First-principles data

transition-state theory on ωB97M-V//r²SCAN+rVV10 run on amorphous HfO₂ with 6.7 OH/nm², reaction O-H* + HfCp(NMe2)3 → O-Hf(C5H5)(NMe2)2* + HNMe2 (HfCp(NMe2)3 = (cyclopentadienyl)tris(dimethylamido)hafnium) at a full inhibitor layer of acetic acid (bound by AcOH + OH* → C2H3O2* + H2O; 6.7 per nm²), less one molecule per cell,, 1.19 nm² supercell, gas pressure 10 Pa (remark: not checked against measurements; a surface atom is drawn up, over an unknown barrier; from a constrained structure, not a true saddle; one patch of a glass that a learned potential made; the inhibitors move aside, over an unknown barrier; the top may be a constrained point on the way into the layer; with estimated vibrations) finished: Arrhenius activation energy of the reaction from the adsorbed state at 250 °C = 2.10 eV, log10 of the first-order rate constant for reaction of the adsorbed species, in s⁻¹, at 250 °C = -12.2, log10 of the reactive uptake coefficient at 250 °C = -23.7